Q: What does r2SCAN + harmonic transition-state theory give for an O vacancy near the interface of HfO2/SiO2 on Si(001) (2.1 Å into the amorphous SiO2 from interface 3, the second interface of SiO2 with HfO2, total charge 0, reaction: Si-Si + H2 → Si-H + H-Si) (remark: one path at one site in one model; only H's modes are counted; no tunnelling; not checked against measurements)?
A: The kinetic isotope effect on the forward rate, hydrogen over deuterium (at 125 °C) is 1.7, the kinetic isotope effect on the forward rate, hydrogen over deuterium (at 400 °C) is 1.8, the kinetic isotope effect on the reverse rate, hydrogen over deuterium (at 125 °C) is 2.5 and the kinetic isotope effect on the reverse rate, hydrogen over deuterium (at 400 °C) is 1.8.

Task: estimate the r2SCAN+rVV10//rev-vdW-DF2 result for the reaction HCl* → Cl* + H* on Si-terminated CoSi2(111) precovered with 5.4 SiCl per nm² (1.12 nm² cell) (remark: not checked against measurements).
Answer: reaction energy (each species adsorbed separately) -0.95 eV

Q: What does PBE0-D3(BJ)//ωB97X-D3(BJ) give for the gas-phase dissociative ionization e⁻ + CCl3Br → CCl2Br⁺ + Cl + 2 e⁻?
A: The thermochemical threshold energy at 0 K is 10.76 eV.

Q: What does r2SCAN + a Boltzmann size-effect model give for CuBe (Pm-3m) ((110) top surface, current in that plane and perpendicular to [001], single crystal with fully diffuse surfaces) (remark: not checked against measurements; its bulk resistivity comes from a calculation that missed its lab check)?
A: The square-wire resistivity at 295 K (5 nm wide) is 17.7 μΩ cm, the square-wire resistivity at 295 K (10 nm wide) is 10.6 μΩ cm and the square-wire resistivity at 295 K (20 nm wide) is 7.03 μΩ cm.

Q: What does PBEsol on HSE06 geometries give for the v_C–Mg_Si pair in 4H-silicon carbide (P63mc, #186) (4H polytype, charge +1, spin 1/2, on the hexagonal site of Si and the quasi-cubic site of C, about C1 symmetry, nucleus: C with 3 Si at 1.82 to 1.84 Å and 1 Mg at 2.09 Å, 3.39 Å from the atom with the most spin)?
A: The isotropic ¹³C hyperfine coupling a is 7.29 MHz, the axial ¹³C hyperfine coupling b (A∥ = a + 2b) is 6.97 MHz and the net spin on the atom (in its Voronoi cell) is 0.071 electrons.

Task: estimate the HSE06 on r2SCAN geometries result for an O atom (bonded to 2 In and 1 Zn; 3.59 Å from the defect) at an O vacancy holding one H (charge -1; as H on metal; the missing O was bonded to 1 In, 1 Ga and 1 Zn; nearest metals Zn at 1.6 Å, Ga at 2.0 Å, In at 2.5 Å, Ga at 3.2 Å and Zn at 3.7 Å) in reduced-density amorphous InGaZnO4 (ρ = 4.75 g cm⁻³) (remark: such values missed their lab check; a learned potential made the glass; metals trap two of the electrons, and in HSE06 such forms are almost never as stable as charge +1).
Answer: quadrupole coupling C_Q of ¹⁷O 5.96 MHz

Task: estimate the HSE06 ΔSCF on r2SCAN+rVV10 geometries result for a surface O atom (bonded to 2 Al, and to Si of the adsorbate; 0.1 Å above the adsorbate-free surface's top heavy atom) beside reacted SiH2Cl2 (split into SiH2 (on O) and 2 × Cl (on Al)) on clean α-Al2O3(0001) surface (coverage 0.73 per nm²) (remark: its lab check passed, but had no case like this; other products may be lower).
Answer: core-level O 1s binding energy (from the vacuum level of the adsorbate-free surface, calibrated to one measured line) 536.48 eV and core-level O 1s binding-energy shift (relative to the substrate's own line) 1.24 eV

Task: estimate the transition-state theory on rev-vdW-DF2//r2SCAN+rVV10 result for the reaction O-H* + Hf(OtBu)4 → O-Hf(OtBu)3* + tBuOH (Hf(OtBu)4 = tetrakis(tert-butoxo)hafnium) at a full inhibitor layer of bis(dimethylamino)dimethylsilane (bound by SiMe2(NMe2)2 + H* → SiC4H12N* + C2H7N; 1.7 per nm²), less one molecule per cell, on amorphous HfO2 with 6.7 OH/nm² (1.19 nm² cell, gas at 10 Pa) (remark: not checked against measurements; crowded by its periodic images; one patch of a glass that a learned potential made; with estimated vibrations).
Answer: log10 of the net rate per site in s⁻¹, ignoring competing reactions (150 °C) -0.1, log10 of the net rate per site in s⁻¹, ignoring competing reactions (250 °C) -1.5 and log10 of the net rate per site in s⁻¹, ignoring competing reactions (350 °C) -2.5

Task: estimate the r2SCAN meta-GGA result for tantalum metal (Ta) (Im-3m, #229) (in compression along [111], other stresses relaxed) (remark: past the first instability in r2SCAN).
Answer: distance between the Ta-Ta neighbours that the load stretches most (at 22% compressive strain) 3.011 Å, distance between the Ta-Ta neighbours that the load stretches most (at 24% compressive strain) 3.024 Å, distance between the Ta-Ta neighbours that the load stretches most (at 26% compressive strain) 3.037 Å, distance between the Ta-Ta neighbours that the load stretches most (at 28% compressive strain) 3.051 Å and distance between the Ta-Ta neighbours that the load stretches most (at 30% compressive strain) 3.066 Å

Task: estimate the ωB97X-D3(BJ) result for gaseous SCl2 (name: sulfur dichloride).
Answer: harmonic wavenumber (mode 1 of 3 in ascending order) 215 cm-1, harmonic wavenumber (mode 2 of 3 in ascending order) 554 cm-1 and harmonic wavenumber (mode 3 of 3 in ascending order) 557 cm-1

Task: estimate the r2SCAN meta-GGA result for the Σ75 (7-51)[11-2] symmetric tilt grain boundary in rock-salt TiC (remark: not checked against measurements).
Answer: work of separation 3.94 J/m²

Task: estimate the ωB97M-V/SMD//B3LYP-D4 result for the aqueous reaction CH3COOH + Si(CH3)3(OSi(OH)3) → Si(CH3)3(OC(O)(CH3)) + Si(OH)4 (undissociated molecules at 1 mol/L in pure water, no explicit solvent) (remark: checked against only a few measurements).
Answer: Gibbs energy of reaction at 25 °C 16.6 kJ/mol and electronic energy of reaction 20.2 kJ/mol

Task: estimate the RPBE//r2SCAN+rVV10 result for the etch step (*Si)SiHCl2 + HCl(g) → *SiH + SiHCl3(g) (HCl breaking the last Si-Si back bond) on H-terminated Si(111) (one H per surface Si atom) (1.15 nm² cell) (remark: not checked against measurements).
Answer: adsorption energy before reaction (negative if bound) 0.05 eV, reaction energy (from the separated reactants to the separated products) -0.96 eV, reaction energy (from the separated reactants to the adsorbed products, before desorption) -0.77 eV and desorption energy of the gaseous product -0.19 eV

Task: estimate the r2SCAN+rVV10//rev-vdW-DF2 result for the reaction Al(C2H5)2F* → Al(C2H5)2* + F* on Al-terminated Al3Ti(110) (remark: the same calculation in rev-vdW-DF2 missed its lab check).
Answer: activation barrier from the adsorbed reactant 0.59 eV and energy of the transition state relative to the gas-phase reactant -0.95 eV

Task: estimate the r2SCAN+rVV10 result for ZrCl4 adsorbed on H-terminated Ge(100)-(2×1) with one H per dimer atom (coverage 0.78 per nm², intact).
Answer: deformation energy of the surface 0.03 eV, deformation energy of the adsorbate 0.10 eV, interaction energy of the deformed adsorbate and surface -0.70 eV, nonlocal dispersion term of the adsorption energy -0.40 eV, zero-point energy change on adsorption 0.01 eV and highest harmonic wavenumber of the adsorbate 411 cm-1

Q: What does r2SCAN-D4//ωB97X-D3(BJ) give for the gas-phase dissociative ionization e⁻ + PH2(SiMe3) → PH2⁺ + SiMe3 + 2 e⁻ (remark: not checked against measurements)?
A: The thermochemical threshold energy at 0 K is 13.17 eV.

Q: What does B2GP-PLYP-D3(BJ)//ωB97X-D3(BJ) give for the gas-phase dissociation HfCl2(OMe)2 → HfCl2(OMe) + OCH3 (remark: not checked against measurements)?
A: The bond dissociation energy at 0 K is 5.35 eV.

Q: What does RPBE ΔSCF on r2SCAN+rVV10 geometries give for an N atom (in C9H24HfN3; bonded to 2 C and Hf, and to Ti of the surface; one of 2 alike) of the adsorbed product of the step Hf(NEtMe)4 → Hf(NEtMe)3* + NEtMe* on pristine TiN(100) (coverage 0.86 per nm²) (remark: not checked against measurements; the product may have lower forms; the hole is probably overscreened in this small cell)?
A: The core-level N 1s binding-energy shift (relative to N bonded to 2 C and Hf in gaseous Hf(NEtMe)4, after adding the adsorbate-free surface's work function) is -0.77 eV.

Task: estimate the r2SCAN+rVV10 result for one CH4 molecule in hydrogenated amorphous silicon nitride (a-SiN:H, 20 at.% H, Si44N62H26 supercell) (at one cell's lowest site, centred 2.09 Å from the nearest atom of the undisturbed glass, closest contact H to H 1.94 Å, at rest) (remark: the glass is a bond-switching model).
Answer: harmonic wavenumber of the guest with the glass held still (13th highest mode) 250 cm-1, harmonic wavenumber of the guest with the glass held still (14th highest mode) 230 cm-1 and harmonic wavenumber of the guest with the glass held still (15th highest mode) 210 cm-1

Task: estimate the scalar-relativistic Hartree-Fock result for the hydrogen–krypton neutral-atom pair in isolation (lowest electronic state found, relative to the separate atoms) (remark: not checked against measurements).
Answer: interaction energy (0.25 Å apart) 468.7 eV, interaction energy (0.3 Å apart) 314.8 eV, interaction energy (0.35 Å apart) 223.9 eV, interaction energy (0.4 Å apart) 166.0 eV, interaction energy (0.45 Å apart) 126.2 eV and interaction energy (0.5 Å apart) 97.29 eV

Q: What does harmonic transition-state theory on rev-vdW-DF2 give for the surface reaction CCHCHCCCO_ads → CCHCHCC_ads + CO_ads over Mo(111) (remark: this method missed its lab check on barriers; the barrier may be too low, as DFT didn't follow the whole path)?
A: The log10 of the forward rate constant in s⁻¹ (200 °C) is 6.5, the log10 of the forward rate constant in s⁻¹ (300 °C) is 7.7, the log10 of the forward rate constant in s⁻¹ (400 °C) is 8.6 and the log10 of the backward rate constant in s⁻¹ (300 °C, per site at unit coverages) is 4.6.

Task: estimate the RPBE//r2SCAN+rVV10 result for the reaction SiH3* + H* → SiH2* + H2(g) (elimination from an adsorbed fragment; the group's H leaves with the other site's H) at the two atoms of one dimer (Ge-SiH3 and Ge-H) on otherwise H-terminated Si(001)-(2×1) (2.36 nm² cell) (remark: not checked against measurements; the path's product lies well above the lowest).
Answer: reaction energy (to the separated products) 2.11 eV

Q: What does rev-vdW-DF2 on r2SCAN+rVV10 geometries give for one W atom on free-standing monolayer 1H-MoS2 with one S vacancy in the top face, under 4% biaxial tensile strain (remark: the same calculation in r2SCAN+rVV10 missed its lab check)?
A: The binding energy (at its deepest site, against the free atom, positive if bound) is 6.19 eV, the energy relative to the free atom (at the transition state for passing through) is -4.07 eV, the energy relative to an adatom on the pristine sheet (at its deepest site) is -0.84 eV and the energy relative to an adatom on the pristine sheet (at the transition state for passing through) is 1.28 eV.

Task: estimate the PBEsol + Landauer transport result for the Σ59 (7-13)[11-2] symmetric tilt grain boundary in CsCl-type RhAl (remark: the same calculation in r2SCAN missed its lab check on pure metals' clean boundaries).
Answer: specific resistance 3.56 fΩ m², mean electron reflection probability 61.7 % and Landauer conductance per area 0.1730 ×10¹⁵ S/m²